DFT results

crystal & space group & method & cohesive energy correction ΔE_coh from AFQMC [eV atom⁻¹] \\
\hline
ilmenite AgSbO₃ & - & AFQMC on cohesion (against r2SCAN) & -0.02 \\
Sr4CaO5 & I4/m & AFQMC on cohesion (against r2SCAN) & -0.09 \\